Calculated properties

Task: estimate the r2SCAN+rVV10 shifted to the HSE06 gap result for KLaSiSe4 in P21.
Answer: refractive index at long wavelengths 2.33, electronic permittivity 5.41, refractive index at 589 nm 2.46, birefringence at long wavelengths 0.091, birefringence at 589 nm 0.121 and Abbe number 13

Task: estimate the r2SCAN+rVV10 shifted to the HSE06 gap result for C6H4N6 in P21/c.
Answer: refractive index at long wavelengths 1.94, electronic permittivity 3.75, refractive index at 589 nm 2.02, birefringence at long wavelengths 0.375, birefringence at 589 nm 0.424 and Abbe number 15

Task: estimate the r2SCAN+rVV10 shifted to the HSE06 gap result for Fr2VS2 (francium vanadium sulfide) in Ibam.
Answer: refractive index at long wavelengths 2.26, electronic permittivity 5.13, refractive index at 589 nm 2.22, birefringence at long wavelengths 0.170, birefringence at 589 nm 0.496 and onset of direct absorption at 1 per μm 1.51 eV

Q: What does r2SCAN+rVV10 shifted to the HSE06 gap give for RbTbSeS in R3m?
A: The refractive index at long wavelengths is 2.22, the electronic permittivity is 4.91, the refractive index at 589 nm is 2.34, the birefringence at long wavelengths is 0.099, the birefringence at 589 nm is 0.134 and the Abbe number is 13.

Q: What does r2SCAN+rVV10 shifted to the HSE06 gap give for Ag3ReCl7 (silver rhenium chloride) in Cm?
A: The refractive index at long wavelengths is 2.05, the electronic permittivity is 4.20, the refractive index at 589 nm is 2.15, the birefringence at long wavelengths is 0.086, the birefringence at 589 nm is 0.098 and the Abbe number is 9.5.

Q: What does r2SCAN shifted to the HSE06 gap give for Ba4Y3F17 (barium yttrium fluoride) in P1?
A: The refractive index at long wavelengths is 1.55, the electronic permittivity is 2.41, the refractive index at 589 nm is 1.56, the birefringence at long wavelengths is 0.003, the birefringence at 589 nm is 0.003 and the Abbe number is 97.

Task: estimate the r2SCAN shifted to the HSE06 gap result for Y2Ag2Se3S in Cm.
Answer: refractive index at long wavelengths 2.70, electronic permittivity 7.28, refractive index at 589 nm 2.99, birefringence at long wavelengths 0.094, birefringence at 589 nm 0.068 and onset of direct absorption at 1 per μm 2.41 eV

Q: What does r2SCAN shifted to the HSE06 gap give for SrPH in R3m?
A: The refractive index at long wavelengths is 2.38, the electronic permittivity is 5.65, the refractive index at 589 nm is 2.64, the birefringence at long wavelengths is 0.074, the birefringence at 589 nm is 0.151 and the onset of direct absorption at 1 per μm is 2.54 eV.

Q: What does r2SCAN+rVV10 shifted to the HSE06 gap give for C5H9NO3S in P-1?
A: The refractive index at long wavelengths is 1.70, the electronic permittivity is 2.91, the refractive index at 589 nm is 1.74, the birefringence at long wavelengths is 0.349, the birefringence at 589 nm is 0.407 and the Abbe number is 23.

Task: estimate the r2SCAN shifted to the HSE06 gap result for Rb2PuF7 (rubidium plutonium fluoride) in C2/c.
Answer: refractive index at long wavelengths 1.64, electronic permittivity 2.71, refractive index at 589 nm 1.68, birefringence at long wavelengths 0.073, birefringence at 589 nm 0.084 and Abbe number 21

Task: estimate the r2SCAN+U shifted to the HSE06 gap result for Mg2InMoO6 (magnesium indium molybdenum oxide) in P1.
Answer: refractive index at long wavelengths 2.16, electronic permittivity 4.68, refractive index at 589 nm 2.17, birefringence at long wavelengths 0.092, birefringence at 589 nm 0.146 and onset of direct absorption at 1 per μm 1.89 eV

Q: What does r2SCAN+U+rVV10 shifted to the HSE06 gap give for MnBr2 in R-3m?
A: The refractive index at long wavelengths is 1.95, the electronic permittivity is 3.80, the refractive index at 589 nm is 1.99, the birefringence at long wavelengths is 0.044, the birefringence at 589 nm is 0.049 and the Abbe number is 30.